Crystal & Symmetry & Case & Method & Remark & Result \\
\hline
CaInClBr$_2$ & No. 63 & (100) surface plane, 8.5 Å film & HISS & doubtful: it includes the strain energy of another functional's geometry & surface energy 0.26 J/m² \\
FeSi & Pm-3m & Os substituting for Fe, 6.25% Os & HSE06 & - & N(E) within ~0.4 eV of E$_F$ 0.065 states/eV per atom \\
Zn$_3$S$_2$Te & No. 44 & (010) surface plane, 11.9 Å film & HSEsol & - & computed direct band gap 2.176 eV \\
MgCo3O6 & C2/m & Rh substituting for Co (site 1 of 2), 1 in 9 & BEEF-vdW & - & N(E) within ~0.4 eV of E$_F$ 0.693 states/eV per atom; spin polarization P close to the Fermi level -35.81 %; total magnetization of the cell 2.966 Bohr magnetons; maximum local spin moment 0.382 Bohr magnetons \\
CaPt$_2$O$_4$ & No. 131 & point defect Pt$_{\mathrm{Ca}}^{0}$, 28-atom cell, from the pure elements & r2SCAN & - & energy of formation 7.56 eV \\
delafossite LaCuO$_2$ & - & point defect Se$_{\mathrm{Cu}}$, 1 in 8 & PBEsol & - & total magnetization of the cell 1 Bohr magnetons \\
NiAs-type TiSe & No. 194 & (11$\bar{2}$0) surface plane, 8.4 Å film & r2SCAN & - & surface energy 1.00 J/m² \\
ordered In$_{0.5}$Ga$_{0.5}$Bi & No. 122 & (110) surface plane, 9.2 Å film & HSE06 & - & computed band-gap energy 0.55 eV \\